DFT results

With r2SCAN, we obtain for ordered Sc4ZrZn0.5Hg0.5 [I4/mmm, #139] (uniaxial strain ε = +1% along [110]) a volume per atom of 23 Å³/atom. With HSE06, we obtain for NiCs2F5 [P4/mmm, #123] (uniaxial strain ε = -3.6% along [001]) a magnetic moment of 0.0 μB/atom.